| Compound | Space group | Case | Theory | Nearest-neighbour Ru–N distance, charge state +3 [Å] | Nearest-neighbour Ru–N distance, charge state +2 [Å] | Nearest-neighbour Ru–N distance, charge state +1 [Å] | Nearest-neighbour Ru–N distance, charge state 0 [Å] | Nearest-neighbour Ru–C distance, charge state -1 [Å] | Nearest-neighbour Ru–C distance, charge state -2 [Å] |
|---|---|---|---|---|---|---|---|---|---|
| orthorhombic Si2CN4 | #41 | ruthenium at an interstitial site (Ru(i)) | DD-RSH-CAM | 2.04 | 2.12 | 2.19 | 2.07 | 1.96 | 1.90 |